Calculated properties

Formula; System; Theory; Closest H···Ru contact, H of the molecule to Ru of the surface [angstrom]; Height of the precursor's Hf relative to the undisturbed layer's topmost non-H atom [angstrom]; net Bader charge on the adsorbed molecule [e]
clean (0001) facet of Ru; "tetrakis(tert-butoxo)hafnium adsorbed on a full inhibitor layer of acetylacetone (enol) (bound by Hacac → C5H7O2* + ½ H2; 2.5 per nm²), less one molecule per cell,, in-plane cell area 1.57 nm²"; r2SCAN+rVV10; 2.98; 3.1; -0.02